First-principles data

r²SCAN run on ordered W₀.₅Mo₀.₅ (space group Fd-3m), dilute Sr dopant (remark: it replaces Mo) finished: heat of solution at saturation = 5.50 eV, change of volume = 8.4 Å³ per solute atom, strongest binding with a neighbouring vacancy = 1.30 eV
r²SCAN run on cobalt sulfarsenide(110) (space group Pmn2₁), top layer AsS, then 2 Co finished: surface energy = 0.94 J/m²
r²SCAN run on Zr₂Ga₃ (space group Fdd2), neutral gallium vacancy, Wyckoff position 16b (0.07, 0.12, 0.51), in the Ga-rich limit finished: unrelaxed formation energy = 2.37 eV, change of net moment = 0.0 μB
r²SCAN run on V₄GaAlN₂(0001) (space group P-6m2), top layer a half layer of Ga, then V finished: surface energy = 2.34 J/m²
r2SCAN+rVV10 with HSE06 band edges run on Sr₂AlGeP (space group P2₁/m), lithium dopant on a strontium site, at (0.18, 0.25, 0.4), Wyckoff 2e, for the growth condition that minimizes the defect's E_f finished: formation energy with Fermi level in mid gap = 1.63 eV
HSE run on ordered Hf₀.₅Zr₀.₅O₂ (space group Pc), complex of a gallium dopant on a hafnium site and an aluminum dopant on a zirconium site, ordered alloy phase (remark: the host may rearrange around Al_Zr–Ga_Hf(0)) finished: binding energy (positive if they attract) (Al_Zr(0) + Ga_Hf(0) → Al_Zr–Ga_Hf(0)) = 1.05 eV
r2SCAN with HSE06 band edges run on Ca₆GaN₅ (space group P6₃/mcm), antisite calcium on the gallium sublattice finished: zero phonon line (electron capture at charge 0) = 0.81 eV, relaxation energy (electron capture at charge 0) = 0.51 eV, mean phonon energy (electron capture at charge 0) = 46 meV, lower bound on the Huang Rhys factor (electron capture at charge 0) = 11.0, classical barrier to nonradiative capture (electron capture at charge 0) = 0.04 eV
r2SCAN with HSE06 band edges run on Hf₂RhIrAs₂ (space group Pm), oxygen dopant on an arsenic site, Wyckoff 1a (0.88, 0, 0.63), at the chemical potential limit that most favors the defect (remark: further charges may be stable) finished: formation energy with Fermi level in mid gap = 5.34 eV